| Compound | Space group | Theory | Remark | Result |
|---|---|---|---|---|
| palladium boride (Pd₄B) | P4₁22, No. 91 | DFT (r2SCAN) | - | net magnetic moment 0.00 μB/atom |
| AlHO₂ | P2₁/m, No. 11 | hybrid DFT (HSE06) | - | computed least direct gap 7.83 eV |
| lithium iron gallium selenide (Li₃Fe₃Ga₂Se₈) | P4̄, No. 81 | DFT (r2SCAN) | - | formation energy -0.78 eV/atom |
| As₃O₉Sb | Cc, No. 9 | DFT (r2SCAN) | - | net magnetic moment 0.00 μB/atom |
| Hf₃Se₂Si₄ | I4/mmm, No. 139 | r²SCAN+rVV10 | - | volume 17.9 Å³/atom |
| S₃ScSeSiTl | P2₁, No. 4 | DFT (r2SCAN) | - | density 4.47 g/cm³; energy above competing phases 23 meV/atom; cohesive energy 4.36 eV/atom |
| Hf6Pd4Pt3Ge4As3 | R3 | DFT (r2SCAN) | - | volume 19.8 Å³/atom |
| Ag₅AuBiCs₁₂Se₄Ta₅Te₂₀ | F222, No. 22 | DFT (r2SCAN) | - | formation energy -0.79 eV/atom |
| Mn3In3TiSbO12 | P213 | r²SCAN+U | the magnetic order is undecided | largest atomic moment 4.15 μB; magnetisation 0.00 T; lead of parallel spins over the best other order -12 meV per magnetic atom |
| chromium selenide (Cr₃Se₄) | Fd3̄m, No. 227 | DFT (r2SCAN) | - | volume 21.2 Å³/atom |
| yttrium protactinium oxide (YPaO₄) | Fd3̄m, No. 227 | DFT (r2SCAN) | - | shear modulus 94 GPa; Young's modulus 244 GPa |
| CaGeO₃ wollastonite | - | DFT (r2SCAN) | - | net magnetic moment 0.00 μB/atom |